crystal & space group & system & functional & remark & work function φ [eV] \\
\hline
(10-10) Mn6Ge2P surface & P-62m, #189 & t_film = 10.9 Å & PBEsol & - & 4.6 \\
(0001) Sc4RhNi2 surface & R-3m, #166 & t_film = 21.6 Å & vdW-DF-cx & - & 2.7 \\
(10-10) Mg3Y3CuGe2 surface & P-62m, #189 & t_film = 12.4 Å & HSE06 & - & 3.0 \\
(0 1 0) AuAgSn2 surface & P21/m, #11 & t_film = 6.5 Å & BEEF-vdW & doubtful: the k-mesh, or the interpolation on it, may be too coarse & 4.4 \\